First-principles data

| Formula | Symmetry | Case | Theory | Remark | Ionization potential [eV] |
|---|---|---|---|---|---|
| Al2CO (aluminum monoxycarbide) | P-6m2, no. 187 | (11-20) surface plane, 5.2 Å thick film | DFT-PBEsol | - | 4.90 |
| CdCl2 | - | Br substituting for Cl in a sheet, 1 in 24 | rev-vdW-DF2 | - | 8.05 |
| TiSnS4 (110) | Imma, no. 74 | 5.0 Å thick film | DFT-HSE06 | - | 6.55 |
| SnPtTeSSe2 | - | neutral Se-on-Pt antisite in a sheet, 36-atom cell | DFT-PBEsol | doubtful | 5.47 |
| PtS (platinum(II) sulfide) | P4_2/mmc, no. 131 | (101) surface plane, 9.0 Å thick film | DFT-PBEsol | - | 5.42 |
| Cu4TiS4 (001) | I-42m, no. 121 | 20.9 Å thick film | DFT-PBEsol | - | 5.63 |
| CaCl2 (calcium chloride) | R-3m, no. 166 | 2D form, 1 layer thick | DFT (LDA) | - | 8.22 |
| ordered Sn0.25Si0.75 (11-20) | R3m, no. 160 | d_slab = 6.1 Å, hydrogen termination | DFT-PBE | - | 4.85 |
| MoAsBr | - | Cl substituting for Br in a sheet, 1 in 12 | HSEsol | doubtful | 6.51 |
| SnGeNBr | - | 2D form | HSEsol | - | 5.75 |
| rhombohedral chromium tribromide | - | 2D form, 1 layer thick | DFT-PBEsol | - | 6.20 |
| PdPtS2 | - | (100) film, about 9 Å thick ({101} on the underlying tetragonal axes), with Se for the outermost S | HSE06@PBE | - | 6.04 |